{"formula": "KRhF6", "sg": "R-3m", "xc": "r²SCAN", "energy above hull [meV/atom]": 0.0, "cohesive energy [eV/atom]": 3.51, "density [g/cm³]": 3.60}
{"formula": "C6H5N2Cl", "sg": "P-1", "xc": "r2SCAN+rVV10", "distance to the next valence band [eV]": 0.00}
{"formula": "BiScCr2O6", "sg": "R3", "xc": "r2SCAN+U", "net magnetic moment [μB per atom]": 0.00}
{"formula": "SrMg2N2", "sg": "P-3m1", "xc": "r²SCAN", "quadrupole coupling size (Mg) [MHz]": 4.94, "highest NQR line (Mg) [MHz]": 1.48, "field gradient Vzz (N) [×10²¹ V/m²]": 0.29, "field gradient's asymmetry (N)": 0.00, "quadrupole coupling size (N) [MHz]": 0.146, "highest NQR line (N) [MHz]": 0.109}
{"formula": "C22H26F6N6O8PtS2", "sg": "P-1", "xc": "r2SCAN+rVV10", "mean Bader basin volume (F) [Å³]": 15.3}
{"formula": "RbLaSi(CN2)4", "sg": "I-4", "xc": "r²SCAN", "remark": "elastically unstable", "elastic constant (C16) [GPa]": 13.8}
{"formula": "NbPN3", "sg": "Amm2", "xc": "r²SCAN", "daylight through a 10 nm film [%]": 58, "width of hyperbolic range [eV]": 0.78, "mean interband ε2 from 800 to 2500 nm": 0.01}
{"formula": "Dy4B6O15", "sg": "C2/c", "xc": "r2SCAN shifted to the HSE06 gap", "refractive index at long wavelengths": 1.82, "electronic permittivity": 3.30, "refractive index at 589 nm": 1.83, "birefringence at long wavelengths": 0.023, "birefringence at 589 nm": 0.024, "Abbe number": 72}